Calculated properties

Task: estimate the LAK on r2SCAN geometries result for an H atom (neighbours Ga at 1.57 Å (which has 3 O), Ga at 2.02 Å (4 O); nearest O at 2.21 and 2.50 Å) at an O vacancy holding one H (charge -1; as H on metal; the missing O was bonded to 3 Ga; nearest metals Ga at 1.8 Å, Ga at 1.9 Å, Ga at 2.3 Å, Zn at 3.1 Å and Zn at 3.2 Å) in gallium zinc oxide (amorphous, 1 Ga per 1 Zn) (remark: such values missed their lab check, which had only other elements; a learned potential made the glass; metals trap two of the electrons, and in HSE06 such forms are almost never as stable as charge +1).
Answer: ²H C_Q 0.093 MHz and asymmetry ηQ of the quadrupole coupling tensor 0.12

Task: estimate the ωB97M-V//ωB97X-D3(BJ) result for the gas-phase fragmentation [Hf(OH)3]⁺ → [Hf(OH)2]⁺ + OH (remark: not checked against measurements).
Answer: 0 K dissociation energy 5.62 eV

Task: estimate the GGA-PBEsol result for Ge-substituted Pca2₁ Hf0.5Zr0.5O2, 6.25% of cation sites ((001) film at -1% biaxial strain, one quasi-random Hf15Zr15Ge2O64 cell, uniform polarization reversal through the tetragonal structure) (remark: not checked against measurements).
Answer: ferroelectric switching barrier 37.6 meV per formula unit, ΔE(reversed − initial), same dopant site occupancy 9.1 meV per formula unit and Psp (half the switching charge along c) 49.8 μC/cm²

Q: What does r2SCAN meta-GGA give for a defect pair of a carbon monovacancy and hydrogen in an interstitial position in 4H-SiC (4H polytype, charge +1, Cs symmetry, local vibrational mode: the only one, mainly a stretch of Si-H) (remark: may depend on the cell's size and k-points)?
A: The proportion of the vibrational mode's kinetic energy localised on the hydrogen of the defect is 0.95 and the polar angle θ of the displacement relative to c (defect H) is 16 deg.

Task: estimate the rev-vdW-DF2 result for solid Ti(C6H6NO)2(OiPr)2 (C6H6NO has SMILES [O-]Cc1ccccn1) (molecular crystal, space group P21/c, 4 formula units per primitive cell).
Answer: d_avg(Ti–O) 1.890 angstrom, d_avg(Ti–N) 2.255 angstrom, min. intermol. O-H dist. 2.28 angstrom, min. intermol. C-H dist. 2.67 angstrom, closest intermolecular H···H contact 2.16 angstrom and min. intermol. Ti-C dist. 4.01 angstrom

Q: What does DFT-LDA give for P42/nmc ZrO2 containing 12.5 cation% Y, 6.25 cation% Ge and compensating vacancies on 3.12% of O sites (stress-free, one quasi-random Zr26Y4Ge2O62 cell) (remark: not checked against measurements)?
A: The mean high-frequency relative permittivity is 5.31.

Task: estimate the LAK ΔSCF on r2SCAN geometries result for an added O atom (bonded to 1 Ta at 1.99 Å and 2 Hf at 2.03 to 2.17 Å; 2.2 Å into the amorphous HfO2 from the electrode's outer plane) at interstitial O (2.2 Å into the amorphous HfO2 from the electrode's outer plane) in a stack of a-HfO2 between two TaN(001) contacts (4.8 extra O/nm²) (remark: atoms' shifts narrowly missed their lab check; one small model of the interface; the stack has a lower, rebuilt form; the oxide's binding energies are probably too high).
Answer: O 1s binding energy relative to the Fermi level, calibrated to one measured line 530.31 eV

Q: What does ωB97M-V//ωB97X-D3(BJ) give for the breakup of the free WF5(NH2)⁻ ion into separated WF5 and NH2⁻ fragments (remark: not checked against measurements)?
A: The 0 K dissociation energy is 5.33 eV.

Q: What does LAK on r2SCAN geometries give for an O atom (bonded to 2 In and 1 Ga; 3.42 Å from the defect) at an O vacancy (charge 0; the missing O was bonded to 3 In and 1 Zn; nearest metals Zn at 1.7 Å, In at 1.8 Å, In at 2.2 Å, In at 2.6 Å and Zn at 3.5 Å) in amorphous multicomponent oxide with In, Ga and Zn cations in a mole ratio of 2:1:1 (remark: such values missed their lab check; a learned potential made the glass)?
A: The C_Q(¹⁷O) is 4.67 MHz.

Task: estimate the GGA-PBEsol result for rutile TiO2 with 2 La_Ti and 1 V_O per 8-f.u. cell (lowest arrangement found, (001) film at -2% biaxial strain, space group P1) (remark: not checked against measurements; the rutile cell is partly reconstructed).
Answer: calculated bandgap energy 2.70 eV

Task: estimate the collision-limit rate theory on ωB97M-V//ωB97X-D3(BJ) result for the gas-phase protolysis Rh(acac)(cod) + CH3OH → Rh(CH3O)(cod) + Hacac (Hacac: acetylacetone (enol), acac: acetylacetonate, cod: 1,5-cyclooctadiene) (remark: this method missed its lab check on rates; no saddle was found, and the real rate may be far lower).
Answer: log10 of an upper bound on the high-pressure-limit rate coefficient in cm³ molecule⁻¹ s⁻¹ at 100 °C -27.0, log10 of an upper bound on the high-pressure-limit rate coefficient in cm³ molecule⁻¹ s⁻¹ at 200 °C -22.9, log10 of an upper bound on the high-pressure-limit rate coefficient in cm³ molecule⁻¹ s⁻¹ at 300 °C -20.3 and log10 of an upper bound on the high-pressure-limit rate coefficient in cm³ molecule⁻¹ s⁻¹ at 400 °C -18.4

Q: What does rev-vdW-DF2 give for the reaction RuCp2* → Ru(cyclo[CCHCHCHCH])(Cp)* + H* on Ru(0001) precovered with 10.1 H per nm² (1.59 nm² cell) (remark: the search may have missed a lower arrangement of the layer)?
A: The C-H bond length in the transition state (breaking bond) is 1.52 angstrom, the magnitude of the TS imaginary frequency with the slab atoms held fixed is 794 cm⁻¹, the total net Bader charge of the adsorbed species in the TS geometry is -0.08 e and the ZPE(TS) − ZPE(reactant state) is -0.17 eV.

Q: What does rev-vdW-DF2 give for Pd_4/α-Al2O3(0001) (clean surface) (unreacted with the surface) (remark: the same calculation in r2SCAN+rVV10 missed its lab check; the flat form isn't level)?
A: The energy of the heaped or upright form less the flat-lying form is 0.44 eV.

Q: What does ωB97M-V//ωB97X-D3(BJ) give for an intermediate of the gas-phase ligand exchange Al(CH3CH(CH3)O)(CH3)2 + Zn(C2H5)2 → Al(C2H5)(CH3)2 + Zn(CH3CH(CH3)O)(C2H5) (singlet, with both the old and the new bonds) (remark: not checked against measurements)?
A: The ΔH_298 with respect to the isolated reactants is -85.8 kJ mol⁻¹.

Q: What does HSE06 hybrid DFT give for an iodine atom occupying a selenium lattice site in 2H-WSe2?
A: The nearest-neighbour distance dNN of I (neighbour: W), charge 0 is 2.74 angstrom and the off-center distance of the I dopant, charge state 0 is 0.27 angstrom.

Task: estimate the rev-vdW-DF2 result for MoO2 adsorbed on Si-terminated tetragonal MoSi2(112).
Answer: closest Mo(ads)–Si(surf) contact 2.56 angstrom, minimum Mo-Mo bond length between adsorbate and surface 3.29 angstrom, closest O(ads)–Si(surf) contact 1.70 angstrom and molybdenum–oxygen bond length in the adsorbate 1.93 angstrom

Q: What does HSE06 on r2SCAN geometries give for an H atom (of a hydroxyl; nearest O at 0.969 and 2.31 Å; its O has Ga at 1.92 Å (which has 4 O), Zn at 1.98 Å (4 O)) at interstitial H (charge -1; as a hydroxyl; nearest metals Ga at 2.3 Å, Zn at 2.4 Å, Ga at 2.7 Å, Ga at 2.8 Å and Zn at 2.9 Å) in gallium zinc oxide (amorphous, 1 Ga per 2 Zn) (remark: such values missed their lab check, which had only other elements; a learned potential made the glass; metals trap two of the electrons, and in HSE06 such forms are almost never as stable as charge +1)?
A: The ²H C_Q is 0.290 MHz and the asymmetry ηQ of the quadrupole coupling tensor is 0.05.

Task: estimate the r2SCAN-D4//ωB97X-D3(BJ) result for the gas-phase bond fission of AsClBr yielding AsBr + Cl (remark: not checked against measurements).
Answer: bond dissociation energy (BDE) at 0 K 3.21 eV

Task: estimate the ωB97M-V//ωB97X-D3(BJ) result for the gas-phase dissociative electron attachment e⁻ + Ru(Me-amd)2(CO)2 → Ru(Me-amd)(CO)2 + Me-amd⁻ (Me-amd: N,N'-dimethylacetamidinato) (remark: not checked against measurements).
Answer: Eth (thermochemical, 0 K) 1.39 eV

Q: What does r2SCAN+rVV10 give for a 4-atom Au cluster on bare wurtzite ZnO(10-10) (lowest form found, unreacted with the surface) (remark: this method missed its lab check; a larger cell may hold a lower, longer shape)?
A: The energy gain per atom on clustering of isolated adatoms (positive if clustering is favourable) is 1.03 eV, the E_(N−1) + E1 − EN (adsorbed clusters and isolated adatom) is 1.83 eV, the formation energy per atom relative to the bulk metal is 1.02 eV, the binding energy per atom relative to free atoms (positive = bound) is 2.79 eV and the fragmentation energy into adsorbed clusters of 2 and 2 atoms is 0.58 eV.

Q: What does LAK + Landauer transport give for the Σ17 (334)[1-10] symmetric tilt grain boundary in rock-salt TiN (remark: the same calculation in r2SCAN missed its lab check on pure metals' clean boundaries)?
A: The specific resistance is 0.946 fΩ m², the mean probability of electron backscattering at the interface is 55.5 % and the specific Landauer conductance (per unit area) is 0.5862 ×10¹⁵ S/m².

Q: What does r2SCAN+rVV10 give for Mg-Zr co-doped h-BN-like GaN (8.33% Mg, 8.33% Zr of cation sites), constrained to be planar (stress-free, one quasi-random Ga40Mg4Zr4N48 cell) (remark: not checked against measurements)?
A: The energy relative to the wurtzite phase is 338.6 meV per formula unit.

Task: estimate the scalar-relativistic Hartree-Fock result for a pair of neutral Ge and Nb atoms in vacuum (lowest electronic state found, classical scattering by the repulsive part of the potential, by centre-of-mass energy) (remark: not checked against measurements).
Answer: σm at 100 eV 4.47 Å², σm at 300 eV 2.73 Å², σm at 1000 eV 1.46 Å² and σm at 3000 eV 0.784 Å²

Q: What does r2SCAN+rVV10 give for the reaction HfCl4 → HfCl3* + Cl* at a full inhibitor layer of acetic acid (bound by AcOH → C2H3O2* + ½ H2; 7.2 per nm²) on bare Pt(111) (1.67 nm² cell) (remark: not checked against measurements; a higher saddle may lie on the way; from a constrained structure, not a true saddle; includes a rearrangement of the surface; the inhibitors move aside, over an unknown barrier; the top may be a constrained point on the way into the layer)?
A: The ETS relative to the separated reactants is 0.02 eV and the TS energy on the inhibited surface relative to that on the uninhibited surface, each at its best site is 1.70 eV.